compound  space group  system  theory  remark  result
B1 CdS  -  Sc_Cd center, 1 in 16  r2SCAN  doubtful  cell spin magnetic moment 0.750 Bohr magnetons; maximum site-projected spin moment 0.032 Bohr magnetons
InGa3P3As  R3m  (11-20) surface, 9.9 Å film  r2SCAN  -  theoretical Eg^dir 1.467 eV
Ca1 P2 Pd2  P2/m  B_i[0] center, 30-atom cell, from the pure elements  r²SCAN+SOC  doubtful: it includes the strain energy of another functional's geometry  E_f 2.21 eV
Ba5Sb3  P63/mcm  neutral Sb vacancy, 32-atom cell  vdW-DF2  -  density of states N(E) averaged over approximately EF ± 0.4 eV 0.567 states/eV per atom
Cl1 N1 U1  P4/nmm  -  r2SCAN  -  maximum site-projected spin moment 1.994 Bohr magnetons
YZr3C2S2  P3m1  -  PET-MAD-S 1.6 (machine-learned potential)  -  second-order elastic constant C44 111.2 GPa; Poisson's ratio νH in the Hill approximation 0.206; aggregate compressional wave velocity VP 6.884 km/s; polycrystalline transverse sound velocity 4.188 km/s; Debye temperature from elastic constants 543.2 K
VMo8  I4/mmm  neutral V-on-Mo antisite (next to 8 Mo), 27-atom cell, Mo-rich  HSE06  doubtful: it includes the strain energy of another functional's geometry  E_f 0.04 eV
Hf3NiSi3  C2/m  Fe substituting for Ni, 1 in 6  r2SCAN  -  substitution energy 1.02 eV